First-principles data

compound, symmetry, method, remark, result
NiIn3, Cmcm, DFT (r2SCAN), -, states at the Fermi level 0.31 per eV per atom
Ca2Mn(AsO4)2·2H2O, P-1, r2SCAN+U shifted to the HSE06 gap, -, onset of direct absorption at 1 per μm 5.35 eV; calculated onset above band gap 1.10 eV; onset of direct absorption at 10 per μm 6.72 eV; direct absorption at 589 nm 0.00 per μm; efficiency of an ideal solar cell 0.5 μm thick by direct absorption 0.0 %
Ca2MgGe2, P4/mbm, DFT (r2SCAN), "metallic, and in good metals electrons carry most of the heat", bulk over shear modulus 1.34; longitudinal sound speed 5.40 km/s; transverse sound speed 3.30 km/s; mean sound speed 3.65 km/s; Debye temperature 376 K; minimum lattice thermal conductivity 0.80 W/(m K)
Ag3Bi3NpS8, R-3m, DFT (r2SCAN), -, mean Bader basin volume (Ag) 18.9 Å³; mean Bader basin volume (Bi) 21.9 Å³; mean Bader basin volume (Np) 18.9 Å³; mean Bader basin volume (S) 26.2 Å³